Computed values

compound; space group; case; method; remark; result
BaMgF4; Cmcm; +2% uniaxial strain along [010]; r²SCAN; doubtful: two programs disagree under PBEsol; directionally averaged hole effective mass (harmonic mean) 4.618 mₑ
MnNbO3; R-3c; in the ferromagnetic phase; r²SCAN; -; cell volume per atom 11.6 Å³ per atom
PbSn2ZnS4; P2/m; -; r²SCAN; -; average nearest-neighbor distance at the 6-coordinate S site 2.851 Å
SrNiCu4; P-6m2; same cell size and shape as SrPdCu4; PBEsol; -; density of states within about 0.2 eV of the Fermi energy 0.349 states/eV per atom
KMnF3; I4/mcm; under uniaxial strain of +1.5% in the [001] direction; PBEsol; not the ground state; average strain perpendicular to the loading direction -0.525 %
Ni2ZrSnO6; R3; in the ferromagnetic phase; HSE06; -; calculated VBM–CBM gap 4.37 eV
C4Br4S3; P-1; -; r2SCAN+D3(BJ); -; ΔHf 0.06 eV/atom
Cs2Te3; Cmc2_1; under uniaxial strain of +2% in the [100] direction; PBEsol; -; electron effective mass m* 0.49 mₑ
Sr4PbS5; I4/m; -; PET-MAD-S 1.6 (machine-learned potential); -; ΔHf -2.15 eV/atom
K2HgSnS2Te2; Fmm2; -; PBEsol; -; density of states within about 0.2 eV of the Fermi energy 0.118 states/eV per atom
Ti7Ni; Im-3m; -; PBEsol; without LO-TO splitting; highest Γ-point phonon frequency 226 cm⁻¹
IrAl8; I4/mmm; -; PBEsol; -; cell volume per atom 15.3 Å³ per atom
SiO2; P6322; -1% uniaxial strain along [1-100]; HSE06; doubtful; directionally averaged hole effective mass (harmonic mean) 1.604 mₑ
PdS6Br2; P-1; under uniaxial strain of -0.5% in the [001] direction; HSE06; -; calculated VBM–CBM gap 1.96 eV
ZnZrO3; R3c; same cell size and shape as ZnTiO3; HSE06; -; calculated VBM–CBM gap 6.02 eV
VWMoMn; P-43m; -; PBEsol; -; "density of states within about 0.4 eV of the Fermi energy 0.621 states/eV per atom; energy relative to the F-43m ordering 2.024 meV/atom"